{"compound": "NbMoO4", "space_group": "P-421m, #113", "method": "r2SCAN+DMFT at 600 K with no U on the anions", "photon energy at which an insulator's absorption reaches 5 per μm by DMFT [eV]": 1.1, "solar absorptance of a 200 nm film by DMFT [%]": 81, "absorption coefficient at 633 nm by DMFT [per μm]": 16.8, "reflectance at 633 nm by DMFT [%]": 23}
{"compound": "Mg3Mn5O4(BO3)4", "space_group": "P1, #1", "method": "PBEsol+DMFT at 600 K with no U on the anions", "photon energy at which an insulator's absorption reaches 5 per μm by DMFT [eV]": 3.0, "absorption coefficient at 633 nm by DMFT [per μm]": 1.4, "reflectance at 633 nm by DMFT [%]": 12, "gap of the paramagnet in DMFT's optics [eV]": 1.7, "solar absorptance of an insulator's 200 nm film by DMFT [%]": 17}